Calculated properties

According to HSE06+D3(BJ), trigonal Ga5Al3Se5S3 (#156) (at 3 GPa) has a computed lowest direct band-gap energy E_dir of 2.393 eV.
At the GLLB-SC level, orthorhombic Cd5HgSTe5 (#25) shows a computed lowest direct band-gap energy E_dir of 0.829 eV.
At the HSE06 level, Na2AgBi3ZrS8 (C2/m) shows a computed lowest direct band-gap energy E_dir of 2.345 eV.
According to r2SCAN, trigonal In3Al3P2As4 (#156) (-0.75% biaxial strain in the (0001) plane) has a volume per atom of 24.4 Å³ per atom.
According to r2SCAN, tetragonal PdAlSn (#99) (at 4 GPa) has a length of lattice vector a of 3.015 Å, a c-axis lattice parameter of 11.51 Å, a density of 8.002 g/cm3, a ⟨dNN⟩ of 2.766 Å and a mean distance between the Al site and its first-shell neighbors of 2.896 Å.
At the PET-MAD-S 1.6 (machine-learned potential) level, monoclinic Bi6Se5 (#12) shows a Hill shear modulus of 12.99 GPa, a VRH Young's modulus of 34.57 GPa, a ν_VRH of 0.331, a longitudinal wave velocity of the polycrystalline aggregate of 2.488 km s⁻¹, a polycrystalline transverse sound velocity of 1.250 km s⁻¹ and a Debye temperature ΘD from the average sound velocity of 134.4 K.
At the optB86b-vdW level, tetragonal TiFePd2 (#139) shows a density of states N(E) averaged over approximately EF ± 0.2 eV of 0.719 states/eV per atom, a Fermi velocity averaged over the Fermi surface of 3.519 10⁵ m/s, a spin polarization near EF of -46.21 % and a maximum local spin moment of 2.537 μB.
At the HSE06 level, orthorhombic Cu2TiSe2Te (#44) (remark: doubtful: it includes the strain energy of another functional's geometry) shows an enthalpy of formation of -0.58 eV per atom.
At the HSE06 level, trigonal In3P2Sb (#157) shows a computed Eg of 0.43 eV.
At the mBJ level, double perovskite Ba2YSbO6 (Fm-3m) (+2.25% shear strain between [110] and [001]) (remark: doubtful) shows a harmonic mean of the directional hole effective masses of 1.661 m_0.
At the SevenNet-0 (machine-learned potential) level, CaYB2S6 (R-3) shows a Hill shear modulus of 11.95 GPa, a VRH Young's modulus of 32.87 GPa, an elastic constant C11 of 66.25 GPa, an elastic constant C12 of 41.33 GPa, an elastic constant C13 of 33.56 GPa and an elastic constant C33 of 51.71 GPa.
According to Stillinger-Weber (force field), rhombohedral Hg2Zn3S2Te3 (#160) (+3% uniaxial strain along [1-100], other dimensions held) has a strain energy per atom of 6.738 meV per atom and a stress along the uniaxial loading direction (positive for tension) of 2.582 GPa.
At the vdW-DF-C09 level, rhombohedral BaAgZn2 (#166) shows a density of states N(E) averaged over approximately EF ± 0.2 eV of 0.629 states/eV per atom and a Fermi velocity averaged over the Fermi surface of 5.466 10⁵ m/s.
According to r2SCAN, tetragonal Ba2RuPbS6 (#123) has a density of states N(E) averaged over approximately EF ± 0.2 eV of 0.405 states/eV per atom, a spin polarization near EF of -50.20 % and a maximum local spin moment of 2.013 μB.
According to MACE-MPA-0 (machine-learned potential), tetragonal Sr4Bi2S (#139) has an enthalpy of formation of -1.18 eV per atom.
At the r2SCAN level, monoclinic In2Ga3P4As (#8) (at 4 GPa) shows a computed lowest direct band-gap energy E_dir of 1.571 eV.
According to HSE06, cubic K2TaBr6 (#225) (+2.4% uniaxial strain along [110], other dimensions held) (remark: doubtful: the cells may be in different spin or electronic states, so their differences needn't come from the stated change) has a density of states N(E) averaged over approximately EF ± 0.2 eV of 0.533 states/eV per atom, a strain energy per atom of -3.985 meV per atom and a stress along the uniaxial loading direction (positive for tension) of 0.293 GPa.
At the PBEsol level, tetragonal La2MnPt3As4 (#115) (spins alternating (100) planes) shows a magnetization M of 0.00 μB per atom.
According to r2SCAN, Cs2BiF6 (Fm-3m) has a Hill shear modulus of 4.84 GPa, a VRH Young's modulus of 13.05 GPa, an elastic constant C11 of 20.58 GPa, an elastic constant C12 of 11.25 GPa, an elastic constant C44 of 4.96 GPa and a ν_VRH of 0.348.
According to SCAN, tetragonal AgAlSiSe4 (#82) has a computed Eg of 2.29 eV.
At the r2SCAN level, tetragonal Rb2NbO3F (#107) shows a volume per atom of 16.6 Å³ per atom.
According to r2SCAN+rVV10, rhombohedral V3MnSe8 (#166) (remark: not the ground state) has an enthalpy of formation of -0.80 eV per atom.
According to optPBE-vdW, orthorhombic V11Ir (#71) has a volume per atom of 13.5 Å³ per atom.
According to rev-vdW-DF2, rhombohedral GeSi4C2 (#160) (+1.5% biaxial strain in the (0001) plane, other dimensions held) has a density of states N(E) averaged over approximately EF ± 0.4 eV of 0.158 states/eV per atom.